DFT results

formula, symmetry, case, functional, remark, result
β-Si3N4(0001) with 6.0 × 10^14 cm⁻² NH2 and 6.0 × 10^14 cm⁻² NH, -, "etch step (*N)2(*NH)Si(NH2) + HI(g) → (*N)2(*NH)SiI + NH3(g) (HI replacing NH2), simulation cell with a 1.50 nm² cross-section parallel to the surface", ωB97M-V//r2SCAN+rVV10 with a CCSD(T) cluster correction, not checked against measurements, ΔE_rxn (separated reactants → separated products) -0.30 eV; E(adsorbed products) − E(separated reactants) -0.58 eV; energy to desorb the gaseous product 0.28 eV
Hf_In with added H near the a-Al2O3/a-In3GaZn2O8 interface, -, 2.4 angstroms inside the In3GaZn2O8 (amorphous) from interface 1, HISS, one site in one model; not checked against measurements, "detachment energy of hydrogen as a free atom when the Fermi level lies at the valence band edge of amorphous In3GaZn2O8 5.81 eV; energy gain on capture of a free H atom (positive if bound), Fermi level at the centre of the a-In3GaZn2O8 gap 4.22 eV; binding energy with respect to atomic H (positive = exothermic binding) at EF = EC of amorphous In3GaZn2O8 2.62 eV"
clean Ge(001)-(2×1) surface, -, "reaction As2(g) → As2* (adsorption of a growth species), cell cross-section 2.56 nm² parallel to the surface", rev-vdW-DF2//r2SCAN+rVV10, not checked against measurements, ΔE_ads (negative when energetically favorable) -2.42 eV
gas-phase reaction CH2F2 → CHF2 + H, -, -, RPBE//PBE0-D3(BJ), not checked against measurements, reaction enthalpy at 298 K 392.0 kJ/mol
amorphous Ga2O3, -, "Ga atom (neighbours O at 1.84, 1.85, 1.89 and 1.99 Å; nearest metal Ga at 2.69 Å; 2.05 Å from the defect) at an O vacancy holding one H (charge 0; as H on metal; the missing O was bonded to 3 Ga; nearest metals Ga at 1.8 Å, Ga at 2.0 Å, Ga at 2.1 Å, Ga at 3.2 Å and Ga at 3.4 Å)", r2SCAN, a learned potential made the glass; this form is never the stable one in HSE06, s-like net spin within the atom's PAW radius 0.026 electrons; α minus β p-electron population in the atom's PAW sphere 0.031 electrons; d-projected spin population within the atomic PAW sphere 0.017 electrons
(101)-oriented α-cristobalite SiO2 with 4.9 single surface silanol groups per square nanometer, -, "etch step (*O)2Si(OH)2 + HCOOH(g) → (*O)Si(OCHO)(OH)2 + *OH (HCOOH breaking the Si-O back bond; once the site has reacted with 1 H2O), computational cell spanning 1.63 nm² in the surface plane", r2SCAN+rVV10, -, Si-O distance at the transition state (a bond that the reaction forms) 2.06 Å; O-H distance at the transition state (a bond that the reaction forms) 1.80 Å; scissile O–H bond length in the transition structure 0.99 Å; scissile Si–O bond length in the transition structure 1.72 Å
unpassivated silicon (100) in the p(2×2) tilted-dimer structure, -, "Cl atom (in C2H6ClSi; bonded to Si) of reacted SiMe2Cl2 (split into C2H6ClSi (on Si) and Cl (on Si)), adsorbate coverage of 0.85 per nm²", r2SCAN on r2SCAN+rVV10 geometries, other products may be lower, "Bader effective charge of chlorine in the ground state -0.78 e; Bader charge on Cl in the core-hole state, including the charge of the hole -0.02 e; change in adsorbate Bader electron population from the ground state to the core-hole state (overestimates electron transfer) 0.44"
reaction Ru(C6H6)(tmm)* → Ru(CH2C(CH)CH2)(C6H6)* + H* on Ru(0001) precovered with 12.6 O per nm², -, "1.59 nm² cell, tmm: trimethylenemethane", r2SCAN+rVV10//rev-vdW-DF2, "the same calculation in rev-vdW-DF2 missed its lab check on clean surfaces' barriers; the barrier may be too low, as DFT didn't follow the whole path; it binds differently on the clean surface; the clean surface's cell may differ in width", "ΔEa,app (covered − clean), with gas-phase reference states 1.03 eV"
HfSiO4, I41/amd, "Si on Hf's site, charge +2, spin 1, about C1 symmetry, nucleus: Si with 4 O at 1.60 to 1.72 Å, 1.72 Å from the atom with the most spin", HSE06, "a lower, rearranged state exists", spin density integrated over the atom's Voronoi cell -0.008 electrons; spin-up minus spin-down s occupation in the atom's PAW sphere -0.004 electrons; net p-electron spin within the atom's projector augmented-wave sphere -0.009 electrons
lanthanum-doped wurtzite GaN (16.7% of cation sites), -, "stress-free, single Ga40La8N48 special quasirandom structure, collective polarization reversal through the hexagonal-BN-like intermediate", PBEsol, not checked against measurements, "energy barrier to polarisation reversal, ΔEb 373.2 meV per formula unit; relative energy of the reversed state (initial state = 0, dopants not redistributed) 8.8 meV per formula unit; Ps along c (ΔP/2) 119.6 μC cm⁻²"
low-density non-crystalline InGaZnO4 (mass density 4.75 g/cm³), -, "O atom (bonded to 1 In, 1 Ga and 1 Zn at 1.85 to 2.04 Å), no defects, quench #4", r2SCAN with semicore states, such values missed their lab check; a learned potential made the glass, electric quadrupole coupling constant C_Q of the O-17 nucleus 3.21 MHz
"H2S/Rh(111), clean surface", -, "coverage 1.01 per nm², reacted: split into S (on Rh) and 2 × H (on Rh), 2 S-H bonds opened", vdW-DF2, the same calculation in r2SCAN+rVV10 missed its lab check; other products may be lower, energy change on reactive adsorption of the gas-phase molecule (negative if exothermic) -2.22 eV
the aqueous cleavage of the Si-Cl bond of Si(OSiH3)2(OH)-Cl (a cluster model of SiO2 with leftover Cl) by HF2⁻, -, "3 further explicit waters, etchant at 1 mol/L, direct path with no adduct", LC-ωPBE-D3(BJ)/SMD//B3LYP-D4, this method missed its lab check; the change with temperature is unreliable, "log₁₀(k_TST/s⁻¹) per bond (80 °C, [etchant] = 1 M) 4.5"
the reaction Al(CH3)Br* → Al(CH3)* + Br* on Al-terminated Al3Ta(110), -, -, r2SCAN+rVV10//rev-vdW-DF2, the same calculation in rev-vdW-DF2 missed its lab check; the saddle has no imaginary mode on a rigid slab; the top lies below the separated reactants or products, reaction barrier measured from the adsorbed reactant 0.39 eV
a free-standing (111) film of 5 cation layers cut from monoclinic (P21/c) Hf0.5Zr0.5O2, -, "Hf and Zr in alternate planes, bare", one-shot HSE06 on r2SCAN+rVV10 orbitals and geometries, not checked against measurements, surface energy σ (mean of both faces) 1.3 J m⁻²; total energy relative to the bulk m-phase (P21/c) 395.6 meV per cation
a free-standing (111) film of 5 cation layers cut from polar orthorhombic (Pca21) ZrO2, -, "polar axis c, in-plane lattice relaxed, with areas as cut, with 1 × (OH⁻ added on the positive face and H⁺ added on the negative face) per 46 Å² cell", r2SCAN+rVV10, not checked against measurements, "effective coordination number CN_eff for cation plane 1, starting from the surface with positive polarization charge 6.1; effective coordination number CN_eff for cation plane 2, starting from the surface with positive polarization charge 6.7; effective coordination number CN_eff for cation plane 3, starting from the surface with positive polarization charge 6.8; effective coordination number CN_eff for cation plane 4, starting from the surface with positive polarization charge 6.7; effective coordination number CN_eff for cation plane 5, starting from the surface with positive polarization charge 5.9"
gas-phase reaction MoF5(OtBu) → MoF5 + OtBu, -, -, ωB97M-V//PBE0-D3(BJ), "not checked against measurements; unsure, as CCSD(T) disagrees", "bond dissociation enthalpy, ΔH_298 259.7 kJ/mol; ΔG (298 K, 1 bar) 205 kJ/mol; ΔG (500 K, 1 bar) 166 kJ/mol; ΔG (700 K, 1 bar) 128 kJ/mol"
AlH2Cp adsorbed on Al-terminated γ-TiAl(110), -, -, detailed balance with unit sticking on optB88-vdW//rev-vdW-DF2, "the same calculation in rev-vdW-DF2 missed its lab check on binding energies; a bond is so stretched that an adsorbate may be little more than its pieces; some starts fell apart, so it may be short-lived", log10 of the desorption rate constant in s⁻¹ at 200 °C -4.8; log10 of the desorption rate constant in s⁻¹ at 300 °C -0.9; log10 of the desorption rate constant in s⁻¹ at 400 °C 1.8
the reaction SiH2N(CH3)2* → SiHN(CH3)2* + H* on W(110), -, -, harmonic transition-state theory on optB88-vdW//rev-vdW-DF2, the same calculation in rev-vdW-DF2 missed its lab check on barriers, "common logarithm of the rate constant of the back reaction in s⁻¹ per site, at 300 °C and unit coverages 10.5"
magnesium-doped wurtzite ZnO (66.7% of cation sites), -, "(0001)-oriented film at -3% biaxial strain, single Mg32Zn16O48 special quasirandom structure, monodomain", PBEsol, not checked against measurements, "piezoelectric stress constant e33 1.11 C m⁻²; piezoelectric stress constant e31 -0.73 C m⁻²; piezoelectric stress constant e15 -0.59 C m⁻²; thin-film piezoelectric stress constant e31,f (clamped) -1.23 C m⁻²"
reaction Ir(CH2CHCHCH2)(Cp)* + O* → Ir(CH2CHCHCH2)* + cyclo[CH(O)CHCHCHCH]* on Ir(211), -, -, rev-vdW-DF2, "the barrier may be far too high, as the path may not begin at the reactant's lowest pose; DFT didn't follow the whole path", "dTS(Ir-C), breaking bond 2.14 Å; length of the forming C-O bond in the transition state 3.90 Å; magnitude of the imaginary frequency at the transition state in the rigid-slab approximation 109 1/cm; transition-state net Bader charge of the adsorbate -1.04 e; ΔE_ZPE‡ for the forward reaction -0.16 eV"
V_O + 2 H near the a-SiO2/a-InGaZnO4 interface, -, 0.3 angstroms inside the SiO2 (amorphous) from interface 1, r2SCAN, one site in one model; not checked against measurements, "energy required to remove 2 H as free atoms, with the charge staying at +1 3.86 eV; energy required to remove 2 H as free atoms, with the charge staying at 0 5.20 eV"
C, Fd-3m, "interstitial Ti, Δμi = 0 for all elements, relative to the elemental phases", r2SCAN with HSE06 band edges, a lower state may be missing; not converged with the cell's size; not checked against measurements, formation energy with the Fermi level at midgap 17.10 eV; most stable charge state with the Fermi level at midgap 0.00 e
"Al,Ge-codoped polar orthorhombic (Pca2_1) ZrO2 with Al on 6.25% and Ge on 3.12% of the cation sites and compensating vacancies on 1.56% of the O sites", -, "cell relaxed to zero stress, single Zr29Al2GeO63 SQS, all units switched together through Pbcm, oxygen penetrating the cation planes", LDA, the same calculation in r2SCAN+rVV10 missed its lab check; the polar phase is strongly distorted; real films switch at far lower fields, "intrinsic switching field from the maximum slope of the energy path, forward 17.6 MV/cm; intrinsic coercive field from the maximum slope of the switching path, backward 14.7 MV/cm"